DFT results

Compound, Method, Remark, "σ(E_a) over sites, lowest single hop of F, q = +1 [eV]"
substitutional fluorine impurity (F_O) in amorphous In-Ga-Zn-O of composition In:Ga:Zn = 2:1:3, HISS, a learned potential made the glass; not checked against measurements; a lower hop is often missed; one hop doesn't show how mobile it is, 0.82
F on O's site in amorphous In-Ga-Zn oxide (In:Ga:Zn = 3:1:2), hybrid DFT (HSE06), a learned potential made the glass; not checked against measurements; a lower hop is often missed; one hop doesn't show how mobile it is; the sites that gave a value needn't be typical, 0.52